| Crystal | Symmetry | System | Method | Remark | Result |
|---|---|---|---|---|---|
| MgZrN2 (magnesium zirconium nitride) | R-3m | at 10 GPa | r2SCAN | - | unit-cell edge length a 3.168 Å; length of lattice vector c 15.07 Å; crystallographic density D_x 5.461 g/cc; mean nearest-neighbour distance 2.208 Å; shortest bond length from N to its first coordination sphere 2.198 Å; longest center-to-vertex distance in the N coordination polyhedron 2.239 Å |
| Cs-Au compound CsAu | Fm-3m | - | PBEsol | without LO-TO splitting | highest phonon wavenumber at q = 0 (without LO–TO splitting) 55 cm^-1 |
| Ag2HgSiTe4 | I-42m | - | mBJ | - | theoretical E_gap 0.54 eV |
| LaNbGe (lanthanum niobium germanide) | P4/nmm | - | HSE06 | - | E_f -0.67 eV per atom |
| GaAl3N2P2 | P3m1 | +4.5% isotropic strain within the (0001) plane | HSE12s | - | theoretical E_gap 0.45 eV |
| Ru-Ni compound Ru5Ni | P-6m2 | uniaxial ε_[1-100] = +3.6%, ε_⊥ = 0 | PET-OMat-S (machine-learned potential) | - | min. optical phonon freq. at Γ (imag. as negative) 80.13 cm^-1 |
| Y2SnAlC | P4/mmm | - | PET-OMat-S (machine-learned potential) | without LO-TO splitting | highest phonon wavenumber at q = 0 (without LO–TO splitting) 648 cm^-1 |
| Y4Ga2O (yttrium gallium oxide) | I4/mmm | - | PBEsol | - | C44 32.84 GPa; ν_H 0.255; polycrystalline longitudinal elastic wave velocity v_l 5.071 km s⁻¹; transverse wave speed c_T in a polycrystalline solid 2.908 km s⁻¹; elastic-constant Debye temperature T_D 341.6 K |
| Pt-Ni-Cu compound PtNiCu2 | P4/mmm | - | vdW-DF2 | - | min. optical phonon freq. at Γ (imag. as negative) 102.8 cm^-1 |
| tetragonal SiS2 | - | +0.8% isotropic strain within the (001) plane | PBE0-1/3 | - | theoretical E_gap 5.62 eV |
| Cd4SeSPo2 | I-4 | - | PET-MAD-S 1.6 (machine-learned potential) | - | V/N 32.1 Å3/atom |
| BeCd3TeS3 | R3m | constrained to the BeHg3TeS3 lattice | GW (G₀W₀@r²SCAN) | - | theoretical E_g (direct) 2.210 eV |
| MgCd3SeTe3 | R3m | - | SevenNet-0 (machine-learned potential) | - | E_f -0.64 eV per atom |
| Pd2NiGe4 (palladium nickel germanide) | R-3m | - | MACE-MPA-0 (machine-learned potential) | - | E_f -0.26 eV per atom |
| MgZn4SeS2Te2 | Cm | - | HSE06 | - | E_f -0.89 eV per atom |
| zinc-blende BeS | F-43m | +1% isotropic strain within the (110) plane | HSE06 | without LO-TO splitting | highest phonon wavenumber at q = 0 (without LO–TO splitting) 573 cm^-1 |
| Mn-Ru-Ni-Al compound MnRuNiAl | F-43m | +2.25% [001] uniaxial strain | SCAN+rVV10 | - | magnetic moment 1.01 Bohr magnetons per atom |
| Cs3Rb3Cl2Br4 | C2 | - | vdW-DF2 | - | E_f -2.13 eV per atom |
| Hf2SnS3Se3 | R3 | - | rVV10 | - | V/N 25.1 Å3/atom |
| Zr2AuAl3 | R-3m | - | PET-OMat-S (machine-learned potential) | without LO-TO splitting | highest phonon wavenumber at q = 0 (without LO–TO splitting) 449 cm^-1 |
| Ti-Pt-Ag compound Ti4PtAg | P4/mmm | - | MACE-MPA-0 (machine-learned potential) | - | compression modulus 140 GPa |
| BaCoNiSb2 (barium cobalt nickel antimonide) | I-4m2 | - | r2SCAN | - | magnetic moment 0.37 Bohr magnetons per atom |
| VNbC | R3m | - | HSE06 | - | theoretical E_gap 0.00 eV |
| YTaN2O | Pmc21 | - | r²SCAN+D3(BJ)-ATM | doubtful: it includes the strain energy of another functional's geometry | E_f -2.24 eV per atom |
| Zn2Ge2P3Sb | C2 | -3.6% [010] uniaxial strain | PET-MAD-S 1.6 (machine-learned potential) | without LO-TO splitting | highest phonon wavenumber at q = 0 (without LO–TO splitting) 361 cm^-1 |
| HgCd2S2Se | R3m | - | PBEsol | - | compression modulus 57 GPa |
| Pb2GeSn | P3m1 | - | HSE06 | - | average DOS within approximately ±0.2 eV of the Fermi level 0.112 states/eV per atom |
| HfSi2C3 | Pmm2 | - | MS-B86bl | - | V/N 12.2 Å3/atom |
| Y4SbS3 | I4/mmm | - | r²SCAN+SOC | doubtful: the average over energy may be far from the value at the Fermi level itself, and can even change the other way | average DOS within approximately ±0.2 eV of the Fermi level 0.428 states/eV per atom |
| MgS2 (magnesium sulfide) | Pa-3 | -1% isotropic strain within the (001) plane | r2SCAN | - | crystallographic density D_x 2.630 g/cc; mean nearest-neighbour distance 2.243 Å; shortest bond length from Mg to its first coordination sphere 2.566 Å; longest center-to-vertex distance in the Mg coordination polyhedron 2.598 Å; strain along the (001) plane normal 0.617 % |
| Mg6TiO8 (magnesium titanium oxide) | Fm-3m | -1.5% [001] uniaxial strain | r2SCAN | - | energy difference ΔE with respect to the unstrained lattice 1.587 meV atom⁻¹; axial stress under uniaxial loading (tensile positive) -3.466 GPa |
| Ba-Sr-Cu compound BaSr2Cu | P4mm | - | PBEsol | - | compression modulus 17 GPa |